Computed values

Zn/Ti co-substituted wurtzite AlN with cation-site fractions of 16.7% Zn and 16.7% Ti (film orientation (0001), +2% biaxial strain, single quasi-random Al32Zn8Ti8N48 supercell, lowest unconstrained path located for switching 48 formula units) was studied in r²SCAN (remark: not checked against measurements), where its energy barrier to polarisation reversal, ΔEb equals 69.7 meV per formula unit.

Within HSE06 on r²SCAN+rVV10 geometries, ZrO2 in the polar orthorhombic phase (space group Pca2_1, No. 29) with uncompensated V_O on 3.12% of O sites ((001) film at -2% biaxial strain, Zr32O62 cell, lowest unconstrained path found for polarization reversal in 32 formula units) (remark: not checked against measurements; the path passes a structure below both polar states; a path that begins at a vacancy wasn't tried) is found to have an energy barrier to polarisation reversal, ΔEb of 33.3 meV per formula unit.

In/Lu co-substituted wurtzite AlN with cation-site fractions of 8.33% In and 8.33% Lu (σ = 0, Al40In4Lu4N48 SQS (one configuration), homogeneous P reversal, wurtzite → h-BN-like → inverted wurtzite) was studied in r²SCAN+rVV10 (remark: not checked against measurements), where its energy barrier to polarisation reversal, ΔEb equals 252.8 meV per formula unit, its energy difference between the reversed and initial states at fixed dopant positions equals 4.5 meV per formula unit and its Ps = ΔP/2 along the c axis equals 126.6 μC/cm2.

Within r²SCAN, polar Pca2₁ Hf0.5Zr0.5O2 with anion-site C at 1.56% and charge-compensating O vacancies at 1.56% of the O sites (σ = 0, one Hf16Zr16CO62 SQS supercell, coherent polarization reversal with polar/spacer layer exchange) (remark: not checked against measurements) is found to have an energy barrier to polarisation reversal, ΔEb of 46.6 meV per formula unit, an energy difference between the reversed and initial states at fixed dopant positions of 16.8 meV per formula unit and a Ps = ΔP/2 along the c axis of 47.1 μC/cm2.

Within r²SCAN+rVV10, polar orthorhombic (Pca21) Hf0.5Zr0.5O2 with Tm on 12.5% of the cation sites and compensating vacancies on 3.12% of the O sites (stress-free, one quasi-random Hf14Zr14Tm4O62 cell, lowest unconstrained path found for polarization reversal in 32 formula units) (remark: not checked against measurements) is found to have an energy barrier to polarisation reversal, ΔEb of 38.5 meV per formula unit.

Within r²SCAN+rVV10, polar Pca2₁ Hf0.5Zr0.5O2 with anion-site N at 3.12% and charge-compensating O vacancies at 1.56% of the O sites ((001) film, -2% biaxial strain, Hf16Zr16O61N2 SQS cell, homogeneous polarization switching with polar and spacer layers interchanged) (remark: not checked against measurements) is found to have an energy barrier to polarisation reversal, ΔEb of 70.7 meV per formula unit, an energy difference between the reversed and initial states at fixed dopant positions of 39.7 meV per formula unit and a Ps = ΔP/2 along the c axis of 57.5 μC/cm2.

polar orthorhombic (Pca21) HfO2 with Er on 6.25% of the cation sites and compensating vacancies on 1.56% of the O sites (film orientation (111), 0% biaxial strain, single quasi-random Hf30Er2O63 supercell, lowest unconstrained path located for switching 32 formula units) was studied in HSE06 on r²SCAN+rVV10 geometries (remark: not checked against measurements), where its energy barrier to polarisation reversal, ΔEb equals 44.3 meV per formula unit.

Ge-alloyed polar Pca2₁ Hf0.75Zr0.25O2 with Ge on 3.12% of cation sites (fully relaxed, one Hf23Zr8GeO64 SQS, lowest unconstrained polarization switching pathway found for 32 f.u.) was studied in DFT-LDA (remark: not checked against measurements), where its energy barrier to polarisation reversal, ΔEb equals 38.1 meV per formula unit.